Relaxed structures from a DFT study of the aqueous cleavage of the In-N bond of In(OH)2(H2O)-NHIn(OH)2(H2O) (a cluster model of InN) by HCl; 3 further explicit waters, its parts already together

They can include metastable forms and fragments. Learned potentials proposed many of the starting structures.

An intermediate (1 Cl, 16 H, 2 In, 1 N and 9 O atoms, singlet), relaxed in B3LYP-D4 in a continuum of water:
29
pbc="F F F"
O -0.001 -1.406 -2.644
In 1.51 -0.079 -1.527
O 2.757 1.271 -0.126
O 2.709 0.127 -3.184
N -0.198 1.098 -0.987
In -1.632 0.088 0.401
O -1.85 -1.602 -0.887
O -0.046 -1.246 1.419
O -1.224 1.324 2.077
Cl -3.699 1.316 -0.387
O 1.379 1.743 2.083
O 1.926 -1.652 -0.2
O -3.013 -1.15 1.911
H -0.78 -1.558 -1.98
H 2.25 1.459 0.723
H 3.462 0.697 -2.968
H -0.712 1.35 -1.836
H 0.101 1.982 -0.569
H -2.725 -1.59 -1.301
H 0.326 -0.792 2.191
H -1.723 2.151 2.002
H 3.59 0.856 0.147
H 0.345 -2.283 -2.873
H 0.374 1.625 2.07
H 1.532 2.63 2.441
H 0.749 -1.459 0.816
H 1.797 -2.504 -0.644
H -3.558 -1.804 1.442
H -3.647 -0.592 2.391

The products' complex (1 Cl, 16 H, 2 In, 1 N and 9 O atoms, singlet), relaxed in B3LYP-D4 in a continuum of water:
29
pbc="F F F"
O -3.021 1.426 -0.352
In -1.057 0.956 -0.872
O 0.96 0.661 -1.394
O -0.436 1.241 1.288
N -1.695 0.827 -3.061
In 1.747 -1.74 1.786
O 1.887 0.359 1.88
O -0.656 3.257 -1.193
O -0.144 -2.449 1.198
Cl 1.322 -2.018 4.273
O 3.389 -3.004 1.684
O -1.308 -1.266 -0.711
O 2.128 -1.401 -0.443
H -3.079 1.599 0.6
H 3.528 -3.407 2.554
H -1.053 0.823 1.909
H -2.663 0.511 -3.16
H -1.108 0.175 -3.588
H 2.083 0.631 2.789
H 0.272 3.515 -1.064
H 0.504 0.892 1.536
H -1.627 1.736 -3.528
H 1.868 -2.157 -0.991
H -1.163 3.809 -0.574
H 1.497 1.418 -1.116
H -0.846 -1.737 0.093
H -2.241 -1.529 -0.681
H -0.724 -2.549 1.968
H 1.639 -0.58 -0.83

The reactants' complex (1 Cl, 16 H, 2 In, 1 N and 9 O atoms, singlet), relaxed in B3LYP-D4 in a continuum of water:
29
pbc="F F F"
O -0.896 0.6 1.764
In 1.226 0.199 0.996
O 1.505 2.108 0.076
O 2.095 0.535 2.857
N 0.463 -0.684 -0.868
In -1.248 0.329 -1.709
O -2.647 -1.438 -1.137
O -1.935 0.15 -3.637
O 3.34 -0.563 0.263
Cl -2.219 -2.288 1.813
O -2.251 1.477 -0.277
O 0.885 -1.98 1.853
O 0.149 2.097 -2.068
H -2.528 -2.225 -1.694
H 1.288 2.826 0.689
H 2.473 1.427 2.868
H 1.218 -0.684 -1.559
H 0.231 -1.668 -0.709
H -2.509 -1.748 -0.202
H -1.451 0.766 -4.207
H 3.337 -1.45 -0.134
H 3.969 -0.617 1.002
H 0.705 2.206 -1.196
H -3.168 1.179 -0.185
H -1.459 1.017 1.026
H -0.083 -2.193 1.875
H 1.183 -2.044 2.775
H -1.343 -0.263 1.927
H -0.327 2.931 -2.202
